Simulation summary

We ran ωB97X-D3(BJ) on gaseous SiCl2(OMe)⁺ (singlet, cation of: dichloro(methoxo)silicon) and found that its Si–Cl distance (center to ligand) is 1.952 Å, its Si–O distance is 1.551 Å, its angle between two Si–Cl bonds is 120 degrees, its Cl-Si-O bond angle (min.) is 118 degrees and its largest angle subtended at Si by Cl and O is 122 degrees.
When COH(ads) → CO(ads) + H(ads) on the Co(0001) surface is calculated with optB88-vdW//rev-vdW-DF2 (remark: the same calculation in rev-vdW-DF2 missed its lab check), the reaction barrier measured from the adsorbed reactant is 1.03 eV.
We ran HSE06 + Boltzmann transport with a constant relaxation time on C14 Laves phase Mg2Cu3Si (DFT-r2SCAN optimised crystal structure) (remark: the same calculation in r2SCAN missed its lab check on Hall coefficients for a constant mean free path; so anisotropic that a polycrystal's value can lie far from the mean) and found that its ordinary low-field Hall coefficient RH for B ∥ a at 295 K (negative for electrons) is 1.17 ×10⁻¹⁰ m³/C, its low-field ordinary Hall coefficient RH at 295 K for B ∥ c is 0.137 ×10⁻¹⁰ m³/C and its directionally averaged low-field Hall coefficient R0 at T = 295 K is 0.825 ×10⁻¹⁰ m³/C.
We ran ωB97M-V/SMD//B3LYP-D4 on the aqueous cleavage of the B-O bond of [B(OH)F2-OSiH3]⁻ (a cluster model of borosilicate glass) by acid hydrolysis with H3O⁺ (3 additional explicit water molecules, 1 M etchant, dissociative pathway) (remark: this method missed its lab check; no saddle was found, so a constrained structure stands in for it) and found that its free energy of the second transition state (formation of the B–O bond) relative to the isolated reactants at 25 °C is 54.5 kJ mol⁻¹.
We ran ωB97M-V//r2SCAN+rVV10 on the reaction O-Mo(NtBu)2(NMe2)* + H2O → O-Mo(NtBu)2(OH)* + HNMe2 (co-reactant's ligand exchange; following O-H* + Mo(NtBu)2(NMe2)2 → O-Mo(NtBu)2(NMe2)* + HNMe2; the grafted Mo is bonded to one O of the surface) on α-cristobalite SiO2(101) with 4.9 single silanols per nm² (1.63 nm² cell) (remark: r2SCAN+rVV10 missed its lab check on barriers) and found that its forward reaction barrier from the adsorbed state is 0.53 eV, its apparent barrier referenced to separated reactants is -0.13 eV, its barrier for the back reaction of the adsorbed products is 0.70 eV and its ΔE‡_overall, largest rise from any state to a subsequent one, desorption step included is 0.85 eV.
When the Ru(10-11) surface reaction cyclo[CH2CH2CH2CHCHCH]* → 1,3-cyclohexadiene* + H* (chd: 1,3-cyclohexadiene) is calculated with harmonic transition-state theory on r2SCAN+rVV10//rev-vdW-DF2 (remark: the same calculation in rev-vdW-DF2 missed its lab check on barriers), the log₁₀ of the forward rate constant kf (s⁻¹) at 200 °C is 13.0, the log₁₀ of the forward rate constant kf (s⁻¹) at 300 °C is 13.1, the log₁₀ of the forward rate constant kf (s⁻¹) at 400 °C is 13.1 and the lg(k_rev/s⁻¹) at 300 °C, site-normalised, unit coverages is 7.1.
We ran DFT-HSE06 on a Si dangling bond (backed by three Si, a centre of the Pb family) with added H near the interface of SiO2 on Si(110) (0.8 angstroms inside the silicon from interface 2) (remark: one site in one model; shallow levels aren't counted; a lower structure may be missing) and found that its stable charge q for EV ≤ EF ≤ EC of Si is 0.00 e.
We ran DFT-r2SCAN on an O atom (bonded to 2 In and 2 Ga; 3.14 Å from the defect) at an O vacancy (charge 0; the missing O was bonded to 2 In and 1 Ga; nearest metals In at 1.5 Å, In at 1.8 Å, Ga at 1.9 Å, Ga at 3.5 Å and In at 3.6 Å) in amorphous In-Ga oxide (In:Ga = 2:1) (remark: not checked against measurements; a learned potential made the glass; with the core hole its sign may differ) and found that its O 1s XPS binding energy shift (initial-state approximation) referenced to the mean of all O sites in the defect-free film is -0.47 eV and its defect-induced initial-state shift in the O 1s binding energy of the same atom is 0.04 eV.
When CHCHCH_ads → CHCHC_ads + H_ads on silicon-terminated tetragonal WSi2(112) is calculated with harmonic transition-state theory on optB88-vdW//rev-vdW-DF2 (remark: the same calculation in rev-vdW-DF2 missed its lab check on barriers), the log₁₀ of the forward rate constant kf (s⁻¹) at 200 °C is 5.4, the log₁₀ of the forward rate constant kf (s⁻¹) at 300 °C is 6.8, the log₁₀ of the forward rate constant kf (s⁻¹) at 400 °C is 7.7 and the lg(k_rev/s⁻¹) at 300 °C, site-normalised, unit coverages is 1.2.
When Si segregant at the N-terminated Mo(110)/TiN(111) coincidence interface (A = 0.98 nm² per solute, coincidence lattice of 14:13 surface meshes, azimuthal rotation 0.8°, TiN strained by 0.2% and -2.7%) is calculated with RPBE (remark: not checked against measurements; an idealized interface, with no sites tried inside the TiN), the minimum segregation energy over all sites, relative to a substitutional site in bulk Mo (negative if bound) is -0.24 eV.
We ran transition-state theory on r2SCAN+rVV10 on one HCl molecule in amorphous SiOCN with 11% H (modelled as Si40O40N18C10H14) (at one cell's bottleneck, centred 1.96 Å from the nearest atom of the undisturbed glass, closest contact H to O 2.07 Å) (remark: not checked against measurements; the glass is a bond-switching model; may hold only below about 10^3 Pa; for the intact gas, which may also react with the glass; uncertain by an order of magnitude or more; a real film may be far more permeable) and found that its log10 P at 25 °C for that cell (dilute-gas permeability P in mol/(m·s·Pa)) is -18.6.
We ran transition-state theory on PBEsol with r2SCAN+rVV10's prefactor on a single Mo adatom at a close-packed step, with Cu in every second site of its edge, of Mo(110) (remark: the same calculation in r2SCAN+rVV10 missed its lab check on barriers; the adatom is metastable, as it's lower once it enters or rearranges the surface; the added element's arrangement is assumed) and found that its interlayer mass-transport rate per path, hopping mechanism, downward, at 25 °C is 5.3e-21 s⁻¹, its interlayer mass-transport rate per path, hopping mechanism, downward, at 100 °C is 2.1e-14 s⁻¹, its interlayer mass-transport rate per path, hopping mechanism, downward, at 250 °C is 7.3e-07 s⁻¹ and its interlayer mass-transport rate per path, hopping mechanism, downward, at 400 °C is 0.011 s⁻¹.
We ran DFT-r2SCAN on an In atom (bonded to 6 O; 3.89 Å from the defect) at an O vacancy (charge +2; the missing O was bonded to 2 In and 1 Ga; nearest metals In at 2.1 Å, In at 2.2 Å, Ga at 2.2 Å, In at 3.2 Å and In at 3.9 Å) in amorphous 4:1:1 indium-gallium-zinc oxide (remark: such values missed their lab check, which had only other elements; a learned potential made the glass) and found that its C_Q (e²qQ/h) of ¹¹⁵In is -177 MHz and its EFG asymmetry parameter η is 0.87.
When CO on P's site in free-standing monolayer phosphorene is calculated with r2SCAN+rVV10, the thermodynamically stable charge state with the Fermi level at mid-gap is 0.00 e.
We ran RPBE//r2SCAN+rVV10 on the reaction In(CH3)3(g) + H* → In(CH3)2* + CH4(g) (exchange with a surface group; the molecule's C atom bonds to the surface group's H atom, and the rest of the molecule stays on the surface) at a surface N atom on H-covered AlN(000-1) surface (75% H coverage of the top-layer atoms, lateral cell area 1.00 nm²) (remark: not checked against measurements) and found that its adsorption energy of the reactant before it reacts (negative values mean binding) is -0.44 eV, its energy change on going from the separated reactants to the separated products is -0.53 eV, its product-complex energy relative to the separated reactants (products adsorbed, not yet desorbed) is -0.44 eV and its E_des (product) is -0.09 eV.
When gaseous CrF5 (name: chromium pentafluoride) is calculated with B2GP-PLYP-D3(BJ)//ωB97X-D3(BJ) (remark: not checked against measurements; a ground state's spin is unsure), the adiabatic ionisation potential (AIP) for forming the cation as weakly bound fragments is 12.97 eV.